Simulation summary

* gaseous MgCp(SiMe3), name: (cyclopentadienyl)(trimethylsilyl)magnesium: G0W0@ωB97X-D3(BJ)//ωB97X-D3(BJ) (remark: not checked against measurements) BE of occupied level 8 (levels counted from the highest, degeneracies grouped) 15.0 eV, BE of occupied level 9 (levels counted from the highest, degeneracies grouped) 17.5 eV, BE of occupied level 10 (levels counted from the highest, degeneracies grouped) 18.0 eV, BE of occupied level 11 (levels counted from the highest, degeneracies grouped) 21.6 eV, BE of occupied level 12 (levels counted from the highest, degeneracies grouped) 22.5 eV, BE of occupied level 13 (levels counted from the highest, degeneracies grouped) 22.5 eV
* monoclinic ZrO2 [P21/c, monoclinic], Mg–H complex (Mg_Zr–H_i), charge 0, spin 1/2, about C1 symmetry, nucleus: Zr with 7 O at 2.05 to 2.31 Å, 2.12 Å from the atom with the most spin: PBEsol on HSE06 geometries (remark: this charge is never the stable one; the isotropic part lacks core polarization) anisotropic component (A∥ − A_iso)/2 of the ⁹¹Zr hyperfine tensor 0.28 MHz
* Si3Ge (space group P-4m2) in which Pb replaces 3.12% of the Ge atoms (3.8×10²⁰ cm⁻³), ordered alloy, periodically repeated neutral dopants, lattice constants fixed at the undoped r2SCAN values, no SOC: TASK on r²SCAN geometries (remark: not checked against measurements) doped-to-undoped conduction band velocity ratio at the filling level for one electron per dopant, corrected for supercell band folding 1.01, Bloch spectral weight of the unfolded CB where EF would lie if each dopant donated one electron 99 %, relative Pb weight in conduction-band states at the one-electron-per-dopant filling level 2.1 %, wavefunction weight of the undoped conduction band on the replaced atom, at the nominal Fermi level for one electron per impurity atom 1.3 %
* CoSi2 [Fm-3m, cubic], Fe-on-Co substitution: PBEsol on r²SCAN geometries (remark: not checked against measurements) solution energy of Fe relative to bulk Fe and bulk Co 0.62 eV
* metathesis reaction PtCl2(CO)2 + GeH4 → PtHCl(CO)2 + GeH3Cl in the gas phase: transition-state theory with Eckart tunneling on PBE0-D3(BJ)//ωB97X-D3(BJ) (remark: not checked against measurements) log10 k_HPL at 100 °C (k in cm³/molecule/s) -27.3, log10 k_HPL at 200 °C (k in cm³/molecule/s) -24.4, log10 k_HPL at 300 °C (k in cm³/molecule/s) -22.4, log10 k_HPL at 400 °C (k in cm³/molecule/s) -21.0
* indium gallium oxide (amorphous, 2 In per 1 Ga), In atom (bonded to 5 O; 2.29 Å from the defect) at an O vacancy (charge +2; the missing O was bonded to 3 In; nearest metals In at 2.3 Å, In at 2.6 Å, Ga at 2.9 Å, In at 3.3 Å and Ga at 3.4 Å): DFT (r2SCAN) (remark: such values missed their lab check, which had only other elements; a learned potential made the glass) ¹¹⁵In quadrupolar coupling constant C_Q 244 MHz, quadrupolar asymmetry parameter ηQ 0.57
* low-cristobalite SiO2(101) (single-silanol coverage: 4.9 nm⁻²), band of the C-C stretch of CH3 bonded to C (one mode per cell) at the reacting site after the step O-SiMe3* + ZnEt2 → O-ZnEt* + SiMe3Et (earlier: SiMe3(NMe2) binds at O-H and loses NMe2 as HNMe2), A_cell = 1.6 nm²: rev-vdW-DF2 (remark: not checked against measurements; the product may have lower forms) IR intensity per cell from the dynamic dipole normal to the surface 0.0 km/mol
* GaN, Au-on-Ga substitution, q = -1, S = 1/2, approximately C_3v symmetry: r²SCAN on HSE06 geometries combined contribution of all gold atoms to the net spin magnetisation 0.39 electrons, combined contribution of all gallium atoms to the net spin magnetisation 0.01 electrons, combined contribution of all nitrogen atoms to the net spin magnetisation 0.59 electrons
* m-HfO2, Cr-on-Hf substitution, q=-1, 3 unpaired e⁻, no carrier–phonon scattering, n_def = 1×10²⁰ cm⁻³, a<b<c: r²SCAN + T-matrix and Boltzmann transport (remark: this method missed its lab check on dopants that give free carriers; the defect's scattering is probably a little low; leaves out scattering by the defect's spin or reorientation; the host's anharmonic force constants fit less well than usual) lattice contribution to the thermal conductivity parallel to a at 300 K 12.0 W/(m·K), lattice thermal conductivity along the b axis at 300 K 13.3 W/(m·K), lattice contribution to the thermal conductivity normal to both the a and b axes at 300 K 10.2 W/(m·K)
* CH3OH(ads) → CH2OH(ads) + H(ads) on Mo(110) at a Cl precoverage of 5.3 nm⁻², lateral cell area: 1.12 nm²: harmonic transition-state theory on RPBE//rev-vdW-DF2 (remark: the barrier may be too high, as the path starts above the reactants' lowest state; any barrier to entering the layer is left out) log10 of the reactive sticking coefficient at 300 °C, neglecting site blocking by the layer -13.6
* β-Si3N4(0001) with 6.0 NH2 and 6.0 NH per nm², N atom (in C8H21N3Ta; bonded to C and Ta) of the adsorbed product of the step N-Ta(NtBu)(NEt2)2* + NH3 → N-Ta(NtBu)(NH2)(NEt2)* + HNEt2 (earlier: Ta(NtBu)(NEt2)3 binds at N-H and loses NEt2 as HNEt2), coverage 0.67 per nm²: r²SCAN ΔSCF on r²SCAN+rVV10 geometries (remark: not checked against measurements; the product may have lower forms) core-level N 1s binding-energy shift (relative to N bonded to C and Ta in gaseous Ta(NtBu)(NEt2)3) -0.69 eV, initial-state part of the N 1s shift (relative to N bonded to C and Ta in gaseous Ta(NtBu)(NEt2)3) 0.01 eV, final-state (screening) part of the N 1s shift (relative to N bonded to C and Ta in gaseous Ta(NtBu)(NEt2)3) -0.70 eV
* SnO2 (P42/mnm) with Se on 4.17% of the Sn sites (1.1×10²¹ cm⁻³), periodic array of neutral dopants, at the undoped r2SCAN lattice, no spin-orbit coupling: DFT (r2SCAN) (remark: not checked against measurements) calculated ⟨E⟩ − Ev of the impurity band in the bandgap 0.51 eV, calculated lowest energy of the dopant-induced band in the gap, referenced to the top of the valence band 0.24 eV, calculated upper edge of the in-gap impurity band relative to the VBM 0.58 eV, fractional occupancy f of the in-gap impurity band 100 %, fraction of the in-gap impurity band localized on Se 18 %, combined contribution of the sites adjacent to the Se dopant to the in-gap defect band 57 %
* diamond(111), with one H on each top C atom, recoil ejection of C from the surface, kick along the outward normal to C, 4 C-C bonds to the surface, 1.59 Å below the highest atom, 0.88 nm² cell at 0 K: HSE06 on r²SCAN geometries (remark: the same calculation in r2SCAN missed its lab check on differences between elements' cohesive energies) single-point removal energy of neutral C with no geometry optimization 16.01 eV
* neutral aqueous hydrolysis of Si(OSiH3)(OH)2–OSiH3 (a cluster mimicking SiO2) at the Si–O bond, microsolvated by 2 additional waters, in pure water, associative channel: LC-ωPBE-D3(BJ)/SMD//B3LYP-D4 (remark: this method missed its lab check; the change with temperature is unreliable) per-bond log10 TST rate (rate in s⁻¹) in water alone at T = 80 °C -2.3, per-bond log10 TST rate (rate in s⁻¹) in water alone at T = 160 °C -1.4
* anatase TiO2 co-doped with 1 Zn substituting for Ti and 2 interstitial H per 16 formula units, stress-free, lowest-energy arrangement identified: r²SCAN+rVV10 (remark: this method missed its lab check; the rutile cell can't hold a distortion that may lower it; these methods wrongly put other TiO2 phases below rutile) total energy with respect to the rutile phase 25.9 meV per formula unit
* near-interface Si vacancy, SiO2 on relaxed (001) Si0.5Ge0.5, 4.9 Å from interface 2 on the Si0.5Ge0.5 side, at a site with 2 Ge and 2 Si nearest neighbours: DFT (r2SCAN) (remark: one site in one model; not converged with the cell's size; the same calculation in HSE06 missed its lab check) effective correlation energy U_eff at charge state +1 0.31 eV
* 2H-WSe2 (P63/mmc) with O on 6.25% of the Se sites (2.0×10²¹ cm⁻³), bulk layered crystal, periodic array of neutral dopants, at the undoped r2SCAN+rVV10 lattice, no spin-orbit coupling: HSE06 on r²SCAN+rVV10 geometries (remark: not checked against measurements) energy of the conduction-band valley on the K→H line at 0.25 of its length relative to the CB minimum, undoped host 0.260 eV, variation with doping of Ec − E_CBM for the valley at 0.25 of the way from K to H -0.296 eV, E_VBM − Ev(K) in the undoped host 0.192 eV, change on doping in the depth of the valence valley at K below the valence band edge 0.224 eV
* aqueous oxidation of the Si-Si bond of Si(OH)3-SiH2BH3⁻ (a cluster model of boron-doped silicon) by peracetic acid, 3 additional explicit water molecules, 1 M etchant, stepwise oxidation: r²SCAN-D4/SMD//B3LYP-D4 (remark: this method missed its lab check; in ωB97M-V/SMD it lies below a neighboring minimum, so is no barrier from that side) Gibbs energy ΔG of transition state 2 (transfer of hydrogen) relative to the infinitely separated reactants at 25 °C 66.4 kJ mol⁻¹
* (V_N + 2H) defect near the interface of Si3N4 on the polar surfaces of Al0.25Ga0.75N, 1.4 Å into Al0.25Ga0.75N from its metal-face (0001) plane, which forms interface 1 with Si3N4: hybrid DFT (HSE06) (remark: one site in one model; not checked against measurements) binding energy (positive if bound) relative to 2 separate atoms of interstitial H 5.8 Å into the Al0.25Ga0.75N (Fermi level at the CBM of Al0.25Ga0.75N) 1.40 eV
* wurtzite AlN [P63mc], Ga on Al's site next to a vacancy of N, net spin 1 μB at charge 0 and 0 μB at charge -1, in a metastable form at charge 0: HISS generalized coordinate change ΔQ, charge states 0/-1 1.58 amu^½ Å, maximum ionic displacement between the 0 and -1 charge states 0.12 angstrom
* wurtzite ZnO alloyed with Be at 25% of the cation sites, (0001) film, equibiaxial strain 0%, one SQS realization (Zn36Be12O48), lowest unconstrained path found for polarization switching in 48 f.u.: DFT (r2SCAN) (remark: not checked against measurements) transition-state energy for polarization switching, relative to the initial polar state 46.4 meV per formula unit
* InAl3As4 [P-43m, cubic], H-on-As substitution, ordered compound, μi set to the pure elements: rev-vdW-DF2 with HSE06 band edges (remark: not checked against measurements) defect formation enthalpy with the Fermi energy at midgap 2.68 eV, favoured charge state with the Fermi energy at the middle of the band gap 0.00 e
* Rh [Fm-3m], cleavage through a sheet of Pd on Rh sites in the (111) plane, 4.0 Pd per nm² or 1 per 4 primitive cells of the plane, neutral cell, cut between atomic planes 2.19 Å apart: DFT (r2SCAN) (remark: not checked against measurements; r2SCAN probably overstates the clean faces' magnetism) relaxed work of separation W_sep (both surfaces combined) 4.25 J/m2
* Pd substituting for W in amorphous W4N, averaged over the different sites: DFT (r2SCAN) (remark: a learned potential made the glass) q_Bader(Pd) -0.76 e, Bader region volume of the Pd atom 16.8 Å³, magnetic moment of Pd 0 μ_B, NN distance around Pd 2.47 angstrom